Calculated properties

We ran optB88-vdW//r2SCAN+rVV10 on the reaction RuCpEt(CO)2 → C9H9O2Ru* + H* (by C-H scission; RuCpEt(CO)2 = dicarbonyl(cyclopentadienyl)(ethyl)ruthenium) on bare Ru(0001) (1.01 nm² cell) (remark: not checked against measurements) and found that its reaction energy (from the separated reactants to the adsorbed products) is -2.77 eV. When NH* + O* → OH* + N* on an Si-terminated Mo3Si(110) slab is calculated with r2SCAN+rVV10//rev-vdW-DF2 (remark: not checked against measurements), the reaction energy (each species adsorbed separately) is 0.73 eV. We ran rev-vdW-DF2 on the reaction Ru(tmm)(CO)3* → Ru(tmm)(CO)2* + CO* on Ru/Si-terminated CsCl-type RuSi(110) (tmm: trimethylenemethane) (remark: this method puts whole depositions too far uphill) and found that its reaction energy (each species adsorbed separately) is -2.39 eV. When the reaction Mo(N(CH3)2)* → Mo* + N(CH3)2* on Mo(110) is calculated with RPBE//rev-vdW-DF2 (remark: this method puts whole depositions too far uphill), the reaction energy (each species adsorbed separately) is -0.07 eV. We ran rev-vdW-DF2 on bond scission in adsorbed CHNH yielding HCN* + H* on the Ni/Si termination of NiSi(010) (Miller indices for b < a < c) (remark: not checked against measurements) and found that its reaction energy (each species adsorbed separately) is 0.29 eV. When the reaction O-H* + HfCpCl3 → O-Hf(C5H5)Cl2* + HCl (HfCpCl3 = trichloro(cyclopentadienyl)hafnium) at a full inhibitor layer of bis(dimethylamino)dimethylsilane (bound by SiMe2(NMe2)2 + H* → SiC4H12N* + C2H7N; 1.7 per nm²), less one molecule per cell, on amorphous HfO2 with 6.7 OH per 100 Å² of surface (1.19 nm² cell) is calculated with ωB97M-V//r2SCAN+rVV10 (remark: not checked against measurements; one patch of a glass that a learned potential made), the reaction energy (from the separated reactants to the adsorbed products) is -0.89 eV. We ran optB88-vdW//rev-vdW-DF2 on the decomposition of chemisorbed or physisorbed Al(CH2CHCH2)I to surface-bound Al(CH2CHCH2) and I on Al/Ni-terminated NiAl(110) (remark: this method puts whole depositions too far uphill) and found that its reaction energy (each species adsorbed separately) is 0.11 eV. We ran HSE06-D3(BJ)//r2SCAN+rVV10 on the reaction GeCl2(g) → GeCl2* (addition to dangling bonds; the Ge atom bridges the two sites) at the two atoms of one dimer (bare Ge and bare Ge) on H-terminated Ge(001)-(2×1) except at the reaction site (2.56 nm² cell) (remark: not checked against measurements) and found that its reaction energy (from the separated reactants to the product) is -1.59 eV. We ran HSE06-D3(BJ)//r2SCAN+rVV10 on the reaction [C2H3O2]* + Mo(cht)(CO)3 → [C2H3O2]Mo(cht)(CO)2* + CO (Mo(cht)(CO)3 = tricarbonyl(cycloheptatriene)molybdenum) at a full inhibitor layer of acetic acid (bound by AcOH + OH* → C2H3O2* + H2O; 5.4 per nm²), less one molecule per cell, on amorphous Al2O3 with 7.2 OH per 100 Å² of surface (1.11 nm² cell) (remark: not checked against measurements; one patch of a glass that a learned potential made; the reference layer relaxed to a lower form; the slab has a lower form) and found that its reaction energy (from the separated reactants to the adsorbed products) is 0.32 eV and its reaction energy (from the separated reactants to the separated products) is 0.59 eV. When the elementary step BH2N(C(CH3)(NCH(CH3)2))(CH(CH3)2)* → BHN(C(CH3)(NCH(CH3)2))(CH(CH3)2)* + H* over Co(0001) is calculated with r2SCAN+rVV10//rev-vdW-DF2 (remark: not checked against measurements; its magnetic state may differ from rev-vdW-DF2's), the reaction energy (each species adsorbed separately) is 0.02 eV. When the reaction Cl* + BuSH → SBu* + HCl (BuSH = butanethiol) on Cl-terminated Si(100)-(2×1), one Cl per surface dimer atom (1.18 nm² cell) is calculated with r2SCAN+rVV10 (remark: not checked against measurements), the reaction energy (from the separated reactants to the adsorbed products) is 0.08 eV, the reaction energy (from the separated reactants to the separated products) is 0.10 eV and the desorption energy of the gaseous product is 0.03 eV. When the ligand transfer O* + BF3 → O-BF2* + F*, which hands F to a top Mo atom (originally bonded to 6 O) on bare (010) surface of α-MoO3 (1.29 nm² cell) is calculated with ωB97M-V//r2SCAN+rVV10 (remark: not checked against measurements; a structure isn't fully relaxed; the slab may be too thin), the reaction energy (from the separated reactants to the product) is 0.66 eV. We ran r2SCAN+rVV10//rev-vdW-DF2 on the bond scission of adsorbed CH2NC that gives CHNC* and H* on iridium (111) (remark: not checked against measurements) and found that its reaction energy (each species adsorbed separately) is 0.06 eV. We ran rev-vdW-DF2 on the surface reaction ScCl3(ads) + Al(ads) → ScCl2(ads) + AlCl(ads) on Al/Sc-terminated Al3Sc(111) (remark: this method puts whole depositions too far uphill) and found that its reaction energy (each species adsorbed separately) is 0.73 eV. We ran RPBE//rev-vdW-DF2 on cyclo[C(CHC)CCHCHCH](ads) + O(ads) → cyclo[C(CHC)CCCHCH](ads) + OH(ads) on Rh(211) (remark: not checked against measurements) and found that its reaction energy (each species adsorbed separately) is 0.01 eV. When the reaction SiHOCH(CH2N(CH3)2)(CH3)* → dmap* + SiH* on Cu(111) (dmap: 1-dimethylamino-2-propoxide) is calculated with optB88-vdW//rev-vdW-DF2 (remark: not checked against measurements), the reaction energy (each species adsorbed separately) is 0.75 eV. When the reaction O-H* + (O)2Si(OEt)2* → (O)3Si(OEt)* + EtOH (later ligand exchange; following O-H* + Si(OEt)4 → O-Si(OEt)3* + EtOH and then O-H* + O-Si(OEt)3* → (O)2Si(OEt)2* + EtOH; the grafted Si is bonded to two O of the surface) on amorphous SiO2 with 4.1 OH per nm² (1.45 nm² cell) is calculated with rev-vdW-DF2//r2SCAN+rVV10 (remark: not checked against measurements; may be largely strain; one patch of a glass that a learned potential made), the reaction energy (to the separated products) is 1.56 eV, the reaction energy (to the adsorbed products, before desorption) is 0.79 eV and the desorption energy of the gaseous product is 0.77 eV. We ran RPBE//r2SCAN+rVV10 on the reaction O-H* + O-Zr(NEtMe)3* → (O)2Zr(NEtMe)2* + HNEtMe (later ligand exchange; following O-H* + Zr(NEtMe)4 → O-Zr(NEtMe)3* + HNEtMe; the grafted Zr is bonded to two O of the surface) on hydroxylated m-ZrO2(-111), OH_br density = 4.5 nm⁻² (br = bridging) (1.33 nm² cell) (remark: not checked against measurements; other bonds change too) and found that its reaction energy (to the separated products) is -0.21 eV and its desorption energy of the gaseous product is -0.17 eV. When the reaction Si-Si + HCl → Si-Cl + H-Si of one molecule with one Si-Si bond in a-SiC:H with 42 at.% H (modeled as Si40C44H60) (at one 2.28 Å bond picked for a low transition state, with the attacked Si bonded to 2 C and 2 Si, and the leaving Si to 3 C and 1 Si at angles of 103°, 112° and 117° to the bond) is calculated with r2SCAN on r2SCAN+rVV10 geometries (remark: the same calculation in r2SCAN+rVV10 missed its lab check on reaction energies; the glass is a bond-switching model; other bonds change too), the reaction energy (from the free gas and the empty glass, negative if favourable) is 1.17 eV. We ran rev-vdW-DF2//r2SCAN+rVV10 on the reaction [C2H2N3]* + Ru(tmm)(CO)3 → [C2H2N3]Ru(tmm)(CO)2* + CO (Ru(tmm)(CO)3 = tricarbonyl(trimethylenemethane)ruthenium) at a full inhibitor layer of 1,2,4-triazole (bound by triazole + NH2* → C2H2N3* + NH3; 3.4 per nm²), less one molecule per cell, on a-Si3N4 surface bearing 4.3 NH2 groups and 4.3 NH groups per nm² (1.16 nm² cell) (remark: not checked against measurements; its edge-sharing tetrahedra may be unusually reactive; one patch of a glass that a learned potential made; the separated products may be too high; the slab has a lower form) and found that its reaction energy (from the separated reactants to the separated products) is 0.47 eV. We ran r2SCAN+rVV10 on the reaction H* + H* → H2(g) (recombinative desorption) at neighbouring atoms of two dimers in one row (Ge-H and Ge-H) on otherwise clean Si(001)-2×1, with its top two layers of Ge (2.36 nm² cell) (remark: not checked against measurements; the reference surface relaxed to a lower form) and found that its reaction energy (to the separated products) is 0.95 eV, its reaction energy (to the adsorbed products, before desorption) is 0.87 eV and its desorption energy of the gaseous product is 0.08 eV. When the reaction Al (adatom) + As (top layer) → Al (top layer) + As (adatom) (an adatom's exchange into the top layer) on clean As-terminated Si(001)-(2×1) (2.36 nm² cell) is calculated with RPBE//r2SCAN+rVV10 (remark: not checked against measurements), the reaction energy is 0.33 eV. When the reaction Mo(MeCp)(CO)2(NO) → O* + C8H7MoNO2* (Mo(MeCp)(CO)2(NO) = dicarbonyl(methylcyclopentadienyl)(nitrosyl)molybdenum) at a full inhibitor layer of bis(dimethylamino)dimethylsilane (bound by SiMe2(NMe2)2 → SiC4H12N* + C2H6N*; 1.1 per nm²) on clean TiN (100) facet (1.78 nm² cell) is calculated with rev-vdW-DF2//r2SCAN+rVV10 (remark: not checked against measurements), the reaction energy (from the separated reactants to the adsorbed products) is -2.19 eV. We ran RPBE//rev-vdW-DF2 on the reaction CH3CH(CH3)OH* → CH3C(CH3)OH* + H* on Ni(111) (remark: not checked against measurements) and found that its reaction energy (each species adsorbed separately) is 0.59 eV. When the reaction TaCl5* + H* → TaCl4* + HCl* on Si-terminated TaSi2(10-12) is calculated with rev-vdW-DF2 (remark: this method puts whole depositions too far uphill), the reaction energy (each species adsorbed separately) is 1.04 eV. We ran r2SCAN+rVV10//rev-vdW-DF2 on the reaction Al(N(CH3)2)F* → AlF* + N(CH3)2* on Al-terminated Al3Ta(110) (remark: this method puts whole depositions too far uphill) and found that its reaction energy (each species adsorbed separately) is 0.81 eV. When the reaction CH3NH* → CH2NH* + H* on Hf/N-terminated HfN(100) is calculated with optB88-vdW//rev-vdW-DF2 (remark: not checked against measurements; the program warned about an electronic state), the reaction energy (each species adsorbed separately) is 0.05 eV. We ran r2SCAN+rVV10//rev-vdW-DF2 on the decomposition of chemisorbed or physisorbed CH3C(CH)CH2 to surface-bound CH2C(CH)CH2 and H on Al/Ir-terminated IrAl(110) (remark: not checked against measurements) and found that its reaction energy (each species adsorbed separately) is 0.20 eV. When the cleavage of adsorbed CNH into NH* and C* at the PtSi(011) surface terminated by Si atoms (Miller indices for b < a < c) is calculated with optB88-vdW//rev-vdW-DF2 (remark: not checked against measurements; the surface itself rearranges), the reaction energy (each species adsorbed separately) is 0.90 eV. We ran r2SCAN+rVV10 on the reaction HfCl4 → HfCl3* + Cl* at a full inhibitor layer of hexanethiol (bound by HexSH → C6H13S* + ½ H2; 6.1 per nm²) on bare W(110) (1.48 nm² cell) (remark: not checked against measurements; the inhibitors move aside, over an unknown barrier) and found that its reaction energy (from the separated reactants to the adsorbed products) is 1.03 eV. We ran r2SCAN+rVV10 on the reaction Hf(NMe2)4 → Hf(NMe2)3* + NMe2* (Hf(NMe2)4 = tetrakis(dimethylamido)hafnium) at a full inhibitor layer of trimethoxy(propyl)silane (bound by Si(nPr)(OMe)3 → SiC5H13O2* + CH3O*; 1.3 per nm²) on clean (001) surface of C54-type TiSi2 (1.57 nm² cell) (remark: not checked against measurements; the slab has a lower form) and found that its reaction energy (from the separated reactants to the adsorbed products) is -0.29 eV. We ran RPBE//rev-vdW-DF2 on CH2NH(a) → CHNH(a) + H(a) on the Si-terminated (111) face of CoSi2 (remark: not checked against measurements) and found that its reaction energy (each species adsorbed separately) is 0.15 eV.